With r²SCAN+rVV10, we obtain for trigonal NaCa4AlSn3Te4O24 [P312] an energy of formation of -2.10 eV per atom.
Calculations on orthorhombic ZnGeN2 with r²SCAN yield an energy of formation of -0.34 eV per atom.
Calculations on La2Ni2S [R-3m] with GGA-PBEsol yield an energy of formation of -1.02 eV per atom.
Calculations on SrBe(PO4)(OH) [P21/c] with HSE yield an energy of formation of -2.62 eV per atom.
Calculations on triclinic Hf8O15F2 [P-1] with r²SCAN yield an energy of formation of -3.80 eV per atom.
Calculations on orthorhombic CsZr18Se4S12 [Cmmm] with r²SCAN yield an energy of formation of -1.62 eV per atom.
Calculations on chalcopyrite CdGeP2 [I-42d] with r²SCAN yield an energy of formation of -0.17 eV per atom. Measurements on CdGeP2 (I-42d) find a formation enthalpy of -97.2 kJ/mol.
With r²SCAN, we obtain for BaBe12B [Fm-3c] an energy of formation of 0.05 eV per atom.
Calculations on AlB [R3m] with r²SCAN+rVV10 yield an energy of formation of 0.05 eV per atom.
With r²SCAN+rVV10, we obtain for AgCl [Cmcm] an energy of formation of -0.60 eV per atom. Experiment gives AgCl (NaCl type, Fm-3m) a formation enthalpy of -30.36 kcal/mol (298 K).
With r²SCAN, we obtain for tetragonal La2BeO4 [I4/mmm] an energy of formation of -3.33 eV per atom.
With r²SCAN, we obtain for Ca3MoO6 [P21/c] an energy of formation of -2.93 eV per atom.